Calculated properties

Task: estimate the r2SCAN+rVV10 result for a Pb substitutional on In (6-fold site) in hexagonal ZIS (P-3m1) (1/12 substitution).
Answer: maximum local spin moment 0.175 μB